Calculated properties

tetragonal SrTiO3 (space group I4/mcm), osmium incorporated on the titanium sublattice (OsTi), charge +4, atom: Ti with 6 O at 1.92 to 2.01 Å, 5.5 Å from the defect by r²SCAN -> Ti Bader charge q (ground state) 2.31 e, Bader charge difference Δq of Ti (defective minus pristine crystal) 0.02 e
clean (001) face of TiSi2 in the C54 structure, surface Ti atom (bonded to 7 Si, and to S of the adsorbate; 0.1 Å below the adsorbate-free surface's top heavy atom) beside adsorbed atomic S, adsorption density 0.64 nm⁻² by r²SCAN on r²SCAN+rVV10 geometries (remark: the thin slab distorts; the surface is metastable, as it has a lower form) -> ground-state QTAIM charge of Ti 1.23 e, net Bader charge of the core-ionized titanium atom, core-hole charge included 0.84 e
interstitial Ti in amorphous Al3O3N, net charge 0, mean of the cells by r²SCAN (remark: a learned potential made the glass; charge or spin leaves the guest in some cells) -> Bader charge of Ti at the migration saddle point 1.17 e, M_tot (migration transition state) 2 μB, closest-atom distance from Ti in the transition-state configuration for migration 1.94 Å, strain energy of the glass at the transition state of migration 7.21 eV
bare TiN(100), surface Ti atom (bonded to 5 N, and to Cl of the adsorbate; 0.1 Å above the adsorbate-free surface's top heavy atom) beside the adsorbed product of the step TaCl5 → TaCl4* + Cl*, coverage 0.86 per nm² by r²SCAN on r²SCAN+rVV10 geometries (remark: the product may have lower forms) -> ground-state QTAIM charge of Ti 1.94 e, net Bader charge of the core-ionized titanium atom, core-hole charge included 1.56 e
Au (space group Fm-3m), titanium substitutional (TiAu) by r²SCAN -> Ti Bader charge 1.63 e, magnetic moment on the Ti atom 0.82 μB, V_rel -0.8 Å3, closest Ti-Au contact 2.86 Å
interstitial Ti in organosilicate glass (SiCOH) with a CH3/Si ratio of 2/3, for q = 0, averaged over cells with only the lowest-energy site of each counted by r²SCAN (remark: the glass is a bond-switching model) -> q_Bader(Ti) 1.61 e, total magnetisation 1.5 μB
RuAl (space group Pm-3m), titanium incorporated on the aluminum sublattice (TiAl), CsCl structure, 108-atom host supercell by r²SCAN -> Ti Bader charge 1.47 e, closest Ti-Ru contact 2.61 Å, displacement of Ti from the ideal lattice site 0.00 Å, number of atoms in the first coordination shell around Ti 8, V_rel 2.4 Å3, isotropic part of the elastic dipole tensor 3.4 eV
clean (101)-oriented anatase-type TiO2 surface, surface Ti atom (bonded to 3 O, and to N of the adsorbate; 0.9 Å above the adsorbate-free surface's top heavy atom) beside the adsorbed product of the step Hf(NMe2)3* → Hf(NMe2)2* + NMe2* (earlier: Hf(NMe2)4 dissociates at its bond to NMe2), adsorption density 0.86 nm⁻² by r²SCAN on r²SCAN+rVV10 geometries (remark: the product may have lower forms) -> ground-state QTAIM charge of Ti 2.14 e
NbSi2 (space group P6_222), vacancy-assisted titanium migration, substitutional on the Nb site, paired with V_Nb by r²SCAN -> QTAIM charge of Ti in the ground-state configuration 1.29 e, magnetic moment of Ti in the lowest-energy state 0 μB, ground-state relaxation volume -5.9 Å3, minimum Ti-Si distance in the ground state 2.59 Å, minimum Ti-Nb distance in the ground state 3.22 Å
pristine Ti(0001), surface Ti atom (bonded to 2 H and 11 Ti; 0.3 Å below the adsorbate-free surface's top heavy atom) beside reacted SiMe3(NHSiMe3) (split into C6H12NSi2 (on Ti) and 7 × H (on Ti)), adsorption density 0.84 nm⁻² by r²SCAN on r²SCAN+rVV10 geometries (remark: other products may be lower) -> ground-state QTAIM charge of Ti 0.29 e, net Bader charge of the core-ionized titanium atom, core-hole charge included -0.35 e